Compound, Space group, Case, Method, Remark, Result
gaseous MoBr2(CO)2, -, name: dibromodicarbonylmolybdenum, r²SCAN-D4//ωB97X-D3(BJ), "the singlet is spin-contaminated, so the true gap is probably about twice this", S–T gap E_singlet − E_triplet (without ZPVE) 0.19 eV
shorted W(110)/t-ZrO2(100) (P42/nmc)/W(110) capacitor, -, "8 cation planes thick, clamped to the polar phase's lattice, pseudocubic indices, fourfold axis in the plane along the polar phase's long axis, bcc W strained to fit the film, abrupt single-domain model", LDA on r²SCAN+rVV10 geometries, the same calculation in HSE06 missed its lab check, electron injection barrier (average of top and bottom contacts) 0.65 eV; mean Schottky barrier for holes at the two interfaces 3.37 eV
a-InGaZnO4 at a low density of 5.24 g/cm³, -, "Zn atom (neighbours O at 1.95, 1.96 and 1.97 Å; nearest metal Zn at 2.79 Å; 2.14 Å from the defect) at an O vacancy holding one H (charge 0; as H on metal; the missing O was bonded to 1 In and 2 Zn; nearest metals Zn at 1.8 Å, In at 1.9 Å, Zn at 2.1 Å, Zn at 2.5 Å and Zn at 3.2 Å)", LAK on r²SCAN geometries, not checked against measurements; a learned potential made the glass; the isotropic part lacks core polarization; this form is never the stable one in HSE06, isotropic HFCC of ⁶⁷Zn 22.0 MHz; ⁶⁷Zn HFC tensor principal value of least magnitude 15.9 MHz; ⁶⁷Zn HFC tensor principal value of intermediate magnitude 18.8 MHz; principal ⁶⁷Zn HFCC (largest in magnitude) 31.4 MHz
O2 interstitial in amorphous In2O3, -, "next to a cavity, relaxed structure at charge 0: triplet-state O2, first O not metal-bound, second O bound to In at 2.54 Å, EF = EC, O2 gas reference", HSE06 hybrid DFT, "a learned potential made the glass; not checked against measurements, and a related check on crystals missed; without dispersion; one site in one model", charged-state formation energy (q = 0) 1.16 eV; charged-state formation energy (q = -1) 0.78 eV; charged-state formation energy (q = -2) 0.90 eV
cyclo[CCH(O)CH2CH2CCHCH2CH](ads) → CCHCH2CHCCH2CH2CHO(ads) on Ir(111), -, -, optB88-vdW//rev-vdW-DF2, the same calculation in rev-vdW-DF2 missed its lab check, "forward barrier Ea,fwd, referenced to the adsorbed reactant 0.90 eV"
AlMe3 adsorbed on bare β-Mo2N(001), -, "coverage 0.69 per nm², intact", rev-vdW-DF2, "the same calculation in r2SCAN+rVV10 missed its lab check; counts from the monomer, though the vapour can be largely dimers; the surface is metastable, as it has a lower form", ΔE_ads (negative means binding) -2.30 eV
"initially bare Cu(111), then modified (added Br: 1.5 per nm²)", -, "recoil ejection of CuBr from the surface, kick along the outward normal to the group CuBr as a whole with ligands that it shared with its neighbours, which has 9 Cu-Cu and 2 Br-Cu bonds to the surface and whose Cu lies 2.02 Å below the highest atom, 0.66 nm² cell at 0 K, one trajectory after a recoil of 5.29 eV", r²SCAN molecular dynamics, -, net rise of the CuBr over the first 21.85 fs 0.570 Å; net rise of the CuBr over the first 43.33 fs 1.08 Å; net rise of the CuBr over the first 65.67 fs 1.56 Å; net rise of the CuBr over the first 90.84 fs 2.03 Å; net rise of the CuBr over the first 120.77 fs 2.5 Å; net rise of the CuBr over the first 163.38 fs 3.04 Å
(101) face of alpha-cristobalite SiO2 carrying 4.9 hydroxyls per square nanometre as single silanols, -, "N atom (in C6H18N3Zr; bonded to 2 C and Zr; one of 3 alike) of the adsorbed product of the step O-H* + Zr(NMe2)4 → O-Zr(NMe2)3* + HNMe2, adsorption density 0.61 nm⁻²", PBEsol ΔSCF on r²SCAN+rVV10 geometries, not checked against measurements; the product may have lower forms, N 1s core-level shift relative to N bonded to 2 C and Zr in gas-phase Zr(NMe2)4 0.29 eV
the gas-phase reaction ZnEt2 + H2O → ZnEt(OH) + C2H6, -, -, ωB97M(2)//PBE0-D3(BJ), not checked against measurements, ΔH_rxn at 298 K -77.7 kJ/mol
Ti substituting for Al at the metastable form of the Σ5 (310)[001] symmetric tilt grain boundary in θ-CuAl2, -, "substituting on the most open Al site, one solute atom per 0.91 nm²", r2SCAN meta-GGA, not checked against measurements, "bulk-to-segregation-site energy difference for the solute, substitutional in bulk CuAl2 as reference (negative = exothermic segregation) -0.07 eV"
amorphous InGaZnO_x (In/Ga/Zn molar ratio 1/4/1), -, "O atom (bonded to 2 Ga and 1 Zn; 3.49 Å from the defect) at interstitial H (charge -1; as a hydroxyl; nearest metals Ga at 2.4 Å, Zn at 2.6 Å, In at 2.8 Å, In at 2.9 Å and Ga at 3.2 Å)", HSE06 on r²SCAN geometries, "such values missed their lab check; a learned potential made the glass; metals trap two of the electrons, and in HSE06 such forms are almost never as stable as charge +1", ¹⁷O QCC (C_Q) 6.53 MHz
Au, "Fm-3m, No. 225", "isolated [111] wire in vacuum, 1.47 nm in diameter,, 69 atoms per period", r2SCAN meta-GGA, this method missed its lab check on elements' work functions, WF 4.95 eV
amorphous ternary oxide containing indium and zinc in a mole ratio of 1 to 2, -, "O atom (bonded to 4 In; 2.78 Å from the defect) at an O vacancy holding one H (charge +1; as H on metal; the missing O was bonded to 1 In and 3 Zn; nearest metals Zn at 1.6 Å, Zn at 2.3 Å, In at 2.3 Å, Zn at 2.9 Å and Zn at 3.6 Å)", r2SCAN meta-GGA, "not checked against measurements; a learned potential made the glass; includes a lasting rearrangement of the glass; without the cell's charged background, about 0.2 eV higher per unit of positive charge; with the core hole its sign may differ", "O 1s binding energy shift in the initial-state approximation, relative to the O mean in the pristine film -0.01 eV; change in the atom's initial-state O 1s binding energy on introducing the defect -0.16 eV"
suspended 6-cation-layer-thick TiO2 membrane cut parallel to the (001) plane of anatase (I41/amd), -, "under -2% biaxial strain, clean surfaces", HSE06 on r²SCAN+rVV10 geometries, not checked against measurements; these methods wrongly put other TiO2 phases below rutile, energy relative to the bulk rutile (P42/mnm) phase without strain 213.2 meV per cation; energy of the equally strained crystal that it was cut from relative to the bulk rutile (P42/mnm) phase without strain -77.6 meV per cation
amorphous In-Ga-Zn oxide (In:Ga:Zn = 3:1:1), -, "O atom (bonded to 2 In and 2 Zn at 1.98 to 2.46 Å), defect-free, quenched sample 1", r²SCAN with semicore states, such values missed their lab check; a learned potential made the glass, ¹⁷O QCC (C_Q) -3.10 MHz
Mo, "Im-3m, No. 229", Ga_Mo at the (112) CTB, r2SCAN meta-GGA, not checked against measurements, "segregation energy at the site closest to the fault plane (negative = bound) -0.013 eV; minimum segregation energy among sites near the fault, negative if attractive -0.173 eV"